a van der Waals heterostructure of monolayer ZrS2 on polar monolayer In2Te3 (α-In2Se3 structure) (ZrS2 (2×2) rotated 30° on the four-coordinate face of the polar monolayer (√3×√3), the latter strained to match and polarized toward the interface) was studied in optB86b-vdW (remark: not checked against measurements; rough, as the gap is nearly or fully closed), where its electrostatic potential jump across the slab, top minus bottom vacuum equals -0.034 V.
an AgAlP2Se6 monolayer with the CuInP2S6 prototype structure (relaxed from a polar starting point, upward polarization) was studied in HSE06 on r2SCAN+rVV10 geometries (remark: not checked against measurements; it has no polar well), where its electrostatic potential jump across the slab, top minus bottom vacuum equals 0.001 V.
Within rev-vdW-DF2, 1L InS (GaSe type) on polar 1L Ga2Se3 (α-In2Se3 type) (1×1-on-1×1 cell matching, polar layer strained to fit, polarization pointing away from the InS overlayer (GaSe type) on its sixfold side) (remark: not checked against measurements) is found to have an electrostatic potential jump across the slab, top minus bottom vacuum of -1.012 V.
Within HSE06-D3(BJ) on r2SCAN+rVV10 geometries, H-MoTe2 (one layer) over a polar α-In2Se3-prototype Ga2Te3 monolayer (2×2 on √3×√3 cells, rotated by 30°, the polar layer strained to fit, the polar layer's dipole away from H-MoTe2, which lies on its sixfold side) (remark: not checked against measurements) is found to have an electrostatic potential jump across the slab, top minus bottom vacuum of -0.836 V.